CO2 adsorbed on Ir(111) with an F precoverage of 13.6 nm⁻², cell cross-section 1.03 nm^2 | r2SCAN+rVV10//rev-vdW-DF2 (remark: the same calculation in rev-vdW-DF2 missed its lab check on clean surfaces) | adsorption energy E_ads (negative = bound): -1.08 eV